Calculated properties

| Crystal | Case | Method | Remark | ΔE_ads (negative means binding) [eV] |
|---|---|---|---|---|
| pyridine adsorbed on hydroxylated monoclinic HfO2(001), with 7.6 bridging OH per nm² | adsorbed without dissociation, 0.95/nm² | HSE06-D3//r²SCAN+rVV10 | not checked against measurements | -1.13 |
| W(CO)6 adsorbed on Si(100)-(2×1), with one NH2 and one H on each dimer, and every NH2 on the same side of the row | coverage 0.85 per nm², intact | RPBE-D3//r²SCAN+rVV10 | not checked against measurements | -0.41 |